{"formula": "zinc-blende BeSe", "sg": "F-43m", "experiment": "smallest direct gap 5.5 eV (zincblende, direct gap at zone centre)", "xc": "r²SCAN", "calculated smallest direct gap [eV]": 5.019}
{"formula": "InSbS2", "sg": "No. 160", "case": "+1.5% isotropic strain within the (0001) plane", "xc": "HSE", "calculated smallest direct gap [eV]": 0.839, "hole mass (harmonic mean over directions) [m_e]": 0.452}
{"formula": "HfPtS3Te", "sg": "No. 156", "case": "in the unit cell of TiPtS3Te", "xc": "HSEsol", "calculated smallest direct gap [eV]": 1.437}
{"formula": "Mg4La4N4SO3", "sg": "No. 8", "case": "+3% isotropic strain within the (001) plane", "xc": "r²SCAN", "calculated smallest direct gap [eV]": 1.325}
{"formula": "C8H6N2O2S4", "sg": "P-1", "xc": "rVV10", "calculated smallest direct gap [eV]": 1.098}
{"formula": "ordered Cd0.625Hg0.375Se0.75Te0.25", "sg": "No. 160", "case": "uniaxial strain ∥ [1-100]: -1.5%", "xc": "HISS", "calculated smallest direct gap [eV]": 0.466, "energy relative to the unstrained cell [meV/atom]": 1.112, "uniaxial stress, positive in tension [GPa]": -0.755}
{"formula": "Y2Si2O7", "sg": "P21/m", "case": "+6.75% shear strain between [001] and [010]", "xc": "HSE", "calculated smallest direct gap [eV]": 7.102}
{"formula": "TaI3Br", "sg": "No. 12", "xc": "GW (G0W0 from HSE06)", "calculated smallest direct gap [eV]": 1.644}